Q: What does r²SCAN give for F at the Σ5 (001) twist grain boundary in bcc Mo (interstitial, 1.01 solute atoms per nm²)?
A: The minimum F-Mo distance is 2.29 Å, the Q_Bader of solute F is -0.83 e and the additional expansion perpendicular to the boundary plane vs. the clean boundary is 0.07 Å.